We ran scalar-relativistic PBE0 on an isolated neutral Xe–Lu atom pair (energy: CM frame, scattering: classical, potential: repulsive part, state: lowest found) (remark: not checked against measurements) and found that its diffusion cross section at 100 eV is 6.00 Å², its diffusion cross section at 300 eV is 3.73 Å², its diffusion cross section at 1000 eV is 2.08 Å² and its diffusion cross section at 3000 eV is 1.17 Å². We ran r²SCAN on HSE06 geometries on a boron–nitrogen divacancy (v_{B}–v_{N}) in zinc-blende BN (charge -1, spin 1/2, about Cs symmetry, nucleus: B with 4 N at 1.52 to 1.59 Å, 1.52 Å from the atom with the most spin, mean of 2 alike) and found that its ¹¹B quadrupolar coupling constant CQ is -0.55 MHz and its spin-up minus spin-down electron count in the atom's Voronoi cell is -0.006 electrons. When Si on C's site near the interface of SiO2 on 4H-SiC(11-20) (3.7 Å into the 4H-SiC from interface 2, at a site bonded to 4 Si) is calculated with HSE06 (remark: one site in one model; includes a wider rearrangement of the stack; not converged with the cell's size; its depth differs with its charge; this method missed its lab check), the optical transition level for charge +4 → +3 above EV of 4H-SiC is 1.42 eV, the reorganisation energy released in charge state +3 after vertical charge transition from +4 is 0.62 eV, the optical transition level for charge +3 → +4 above EV of 4H-SiC is 0.27 eV, the reorganisation energy released in charge state +4 after vertical charge transition from +3 is 0.53 eV and the ΔQ (+4/+3) is 2.2 amu^½ Å. We ran RPBE//rev-vdW-DF2 on Al(CH3)2Cl adsorbed on Al-terminated γ-TiAl(110) precovered with 8.8 Cl per nm² (lateral cell area: 1.37 nm²) (remark: the same calculation in rev-vdW-DF2 missed its lab check on clean surfaces; the surface itself rearranges; the layer rearranges into a lower form than its reference; an adsorbed state may be short-lived; the search may have missed a lower arrangement of the layer; may include a further rebuilding of the surface; the layer is metastable) and found that its adsorption energy, with more negative values meaning stronger binding is 0.21 eV. We ran LC-ωPBE-D3(BJ)/SMD//B3LYP-D4 on the aqueous reaction H3PO4 + Zn(OH)(OZn(OH)(H2O)2)(H2O)2 → Zn(OH)(OP(O)(OH)2)(H2O)2 + Zn(OH)2(H2O)2 (1 M undissociated species in pure water, implicit solvent only) (remark: checked against only a few measurements) and found that its ΔG at 25 °C is -20.7 kJ mol⁻¹. We ran r²SCAN+rVV10 on SiMe2Cl2 adsorbed on Si(100)-(2×1), with one H on each dimer atom (non-dissociative adsorption, θ = 0.85 nm⁻²) and found that its surface preparation energy (distortion to the adsorption geometry) is 0.01 eV, its deformation energy of the adsorbate is 0.00 eV, its adsorbate-surface interaction energy E_int at the adsorbed geometry is -0.32 eV and its E_ads,nl (nonlocal dispersion part of the adsorption energy) is -0.28 eV. When Pt (Fm-3m) (under (111)[11-2] shear, all other stress components relaxed) is calculated with r2SCAN (remark: a lower, probably false magnetic state was set aside; run without spin, though a magnetic state lies lower at the highest stress), the E_strain at shear strain γ = 7% is 5.5 meV per atom and the E_strain at shear strain γ = 10.5% is 8.0 meV per atom. We ran ωB97M-V//ωB97X-D3(BJ) on dissociative electron capture by gaseous GeCl3(NC4H8) to form the GeCl3⁻ anion and neutral NC4H8 (ligand: pyrrolidino) (remark: not checked against measurements) and found that its thermochemical threshold at 0 K is -0.84 eV. When an O atom (neighbours Ga at 1.92 Å (which has 5 O), In at 2.15 Å (4 O), In at 2.21 Å (5 O), In at 2.38 Å (6 O); 3.55 Å from the defect) at an O vacancy holding one H (charge 0; as H on metal; the missing O was bonded to 1 In and 2 Zn; nearest metals Zn at 1.8 Å, Zn at 1.8 Å, In at 2.6 Å, Ga at 3.3 Å and Ga at 3.7 Å) in amorphous InGaZnO_x (In/Ga/Zn molar ratio 1/2/1) is calculated with HSE06 on r²SCAN geometries (remark: a learned potential made the glass; this form is never the stable one in HSE06), the site-projected s spin magnetisation (PAW sphere) is 0.008 electrons and the p-electron spin moment of the atom within its PAW sphere is 0.084 electrons. We ran ωB97X-D3(BJ) on the product complex of the gas-phase protolysis Ir(CH2CHCH2)(CO)3 + HCOOH → Ir(HCOO)(CO)3 + CH3CHCH2 (singlet) and found that its d(Ir–C) for the bond broken by the reaction is 2.14 angstrom, its Mayer bond order (MBO) of the Ir–C bond cleaved during the reaction is 1.29, its d(H–O) for the bond broken by the reaction is 3.36 angstrom, its Mayer bond order (MBO) of the H–O bond cleaved during the reaction is 0.00, its Ir–O separation for the bond created by the reaction is 2.07 angstrom and its Mayer bond order of the Ir–O bond formed in the reaction is 0.52. We ran ωB97M(2) with measured sublimation enthalpies and rev-vdW-DF2's formation energy of the solid on the reaction 2 Ni(CH2CHCH2)Cp(g) + SiCl4(g) + 8/5 H2(g) → Ni2Si(s) + 16/5 CpH(g) + 4 HCl(g) (remark: the same calculation in ωB97M-V missed its lab check) and found that its ΔrH(298 K) is 3.52 eV. We ran RPBE on threefold-coordinated Ge atom bonded to two Ge and one O, close to the HfO2/Ge(001) interface (0.4 Å into the Ge from interface 2, the lower (001) face of Ge against HfO2, total charge 0, reaction: Ge• + H2 → Ge-H + H) (remark: one path at one site in one model; the released atom ends up bonded, not free; the start is hardly a minimum; more than one step, with one saddle converged; not checked against measurements) and found that its activation energy of the forward reaction is 0.02 eV.